Simulation summary

| formula | symmetry | case | functional | remark | result |
|---|---|---|---|---|---|
| Hf₂CN | P3̄m1, no. 164 | neutral point defect V_Hf, 36-site supercell | optB88-vdW | - | N(E) within ~0.4 eV of EF 0.290 states/eV per atom |
| ordered W₀.₇₅Mo₀.₂₅Si₂ | P2/m, no. 10 | - | rev-vdW-DF2 | - | N(E) within ~0.4 eV of EF 0.125 states/eV per atom |
| ordered Ta₀.₈Nb₀.₂C | R3̄m, no. 166 | point defect W_Ta (site 1 of 2), dopant: W, 8.33% | DFT (LDA) | - | N(E) within ~0.4 eV of EF 0.334 states/eV per atom |
| Hf₅TiN₆ | P4/mmm, no. 123 | - | DFT-PBE | - | N(E) within ~0.4 eV of EF 0.333 states/eV per atom |
| Ta6SnPb | Pm-3 | - | PW91 | doubtful: the average over energy may be far from the value at the Fermi level itself, and can even change the other way | N(E) within ~0.4 eV of EF 0.904 states/eV per atom |
| Pd5CaSe | P4/mmm | In substituting for Ca, 1 in 4 | DFT-PBE | - | N(E) within ~0.4 eV of EF 0.365 states/eV per atom |
| Ti₄TaSiGe₆ | P2, no. 3 | - | BLYP | - | N(E) within ~0.4 eV of EF 0.554 states/eV per atom |
| NiRu₃Al₄ | Im3̄m, no. 229 | - | DFT (LDA) | doubtful | N(E) within ~0.4 eV of EF 0.533 states/eV per atom |
| ordered Zr₀.₅Hf₀.₅C | P4/mmm, no. 123 | - | DFT-PBEsol | - | N(E) within ~0.4 eV of EF 0.154 states/eV per atom |
| rutile VO2 | P42/mnm | neutral O vacancy, 24-atom cell | RPBE+U | - | N(E) within ~0.4 eV of EF 0.126 states/eV per atom; spin polarization near EF 98.36 %; total spin moment per cell 10 Bohr magnetons; max. atomic spin moment ms 1.465 Bohr magnetons |
| SrAl₄ | I4/mmm, no. 139 | - | DFT-PBEsol | - | N(E) within ~0.4 eV of EF 0.290 states/eV per atom |
| PtHg₂GaPb₂ | R3̄m, no. 166 | neutral point defect V_Pt, 24-site supercell | DFT-r2SCAN | - | N(E) within ~0.4 eV of EF 0.398 states/eV per atom |